Simulation summary

We ran r2SCAN+rVV10 on an N atom (in C9H24N3Zr; bonded to 2 C and Zr; one of 3 alike) of the adsorbed product of the step O-H* + Zr(NEtMe)4 → O-Zr(NEtMe)3* + HNEtMe on (101) surface of α-cristobalite SiO₂ with a single-silanol density of 4.9 nm⁻² (surface coverage 0.61 nm⁻²) (remark: the product may have lower forms) and found that its interatomic distance between bonded N and C atoms is 1.45 Å, its interatomic distance between bonded N and Zr atoms is 2.05 Å and its vertical distance above the highest heavy atom of the adsorbate-free surface is 2.5 Å.
When an N atom (in C6H18N3Si; bonded to 2 C and Si) of reacted SiH(NMe2)3 (split into C6H18N3Si (on Ru) and H (on Ru)) on clean (0001) surface of ruthenium (surface coverage 0.99 nm⁻²) is calculated with r2SCAN+rVV10 (remark: other products may be lower), the interatomic distance between bonded N and C atoms is 1.45 Å, the interatomic distance between bonded N and Si atoms is 1.73 Å and the vertical distance above the highest heavy atom of the adsorbate-free surface is 3.6 Å.
We ran r2SCAN+rVV10 on an N atom (in C6H16NSi; bonded to 2 C and Si) of reacted SiH3(NiPr2) (split into C6H16NSi (on Mo) and H (on Mo)) on clean (110) surface of molybdenum (surface coverage 0.89 nm⁻²) (remark: other products may be lower) and found that its interatomic distance between bonded N and C atoms is 1.47 Å, its interatomic distance between bonded N and Si atoms is 1.70 Å and its vertical distance above the highest heavy atom of the adsorbate-free surface is 3.5 Å.
We ran r2SCAN+rVV10 on an N atom (in C6H18N3Si; bonded to 2 C and Si; one of 2 alike) of reacted SiH(NMe2)3 (split into C6H18N3Si (on O and Zn) and H (on Ga)) on bare amorphous InGaZnO4 (coverage 0.86 per nm²) (remark: one small patch, and a learned potential made the glass; other products may be lower) and found that its interatomic distance between bonded N and C atoms is 1.45 Å, its interatomic distance between bonded N and Si atoms is 1.71 Å and its vertical distance above the highest heavy atom of the adsorbate-free surface is 2.7 Å.
We ran RPBE at r2SCAN's lattice on interstitial N in 4H-SiC (space group P63mc) (4H polytype, charge +1, C1 but nearly Cs symmetry) and found that its nitrogen–carbon bond distance in the defect center is 1.330 Å.